{"compound": "Cu", "space_group": "Fm-3m", "system": "ordered alloy formed by replacing 1 out of every 16 Cu atoms with Ta, charge-neutral Cu15Ta supercell (Im-3m) under uniaxial tensile stress along [110]", "method": "r²SCAN", "strain energy at 1% tensile strain [meV/atom]": 0.5, "strain energy at 2.5% tensile strain [meV/atom]": 2.6, "strain energy at 5% tensile strain [meV/atom]": 8.7, "strain energy at 6.2% tensile strain [meV/atom]": 12.3, "strain energy at 7.5% tensile strain [meV/atom]": 15.8}
{"compound": "GaSb", "space_group": "F-43m", "system": "compressed along the [100] axis, cell otherwise free to relax", "method": "r²SCAN", "strain energy at 12% compressive strain [meV/atom]": 74.1, "strain energy at 14% compressive strain [meV/atom]": 97.2, "strain energy at 16% compressive strain [meV/atom]": 121.7, "strain energy at 18% compressive strain [meV/atom]": 147.1, "strain energy at 20% compressive strain [meV/atom]": 172.8}
{"compound": "BAs", "space_group": "F-43m", "system": "in uniaxial strain normal to (110), lateral lattice held", "method": "r²SCAN", "strain energy at 1.2% tensile strain [meV/atom]": 2.0, "strain energy at 3% tensile strain [meV/atom]": 12.1, "strain energy at 6% tensile strain [meV/atom]": 45.1, "strain energy at 9% tensile strain [meV/atom]": 94.8, "strain energy at 12% tensile strain [meV/atom]": 157.5, "strain energy at 15% tensile strain [meV/atom]": 230.0}
{"compound": "VN", "space_group": "Fm-3m", "system": "in tension along [100], other stresses relaxed", "method": "r²SCAN", "remark": "in r2SCAN the structure is unstable, or nearly so, even before it's strained; run without spin, though a magnetic state lies lower at the highest stress", "strain energy at 15% tensile strain [meV/atom]": 185.6, "strain energy at 17.5% tensile strain [meV/atom]": 227.7, "strain energy at 20% tensile strain [meV/atom]": 268.5}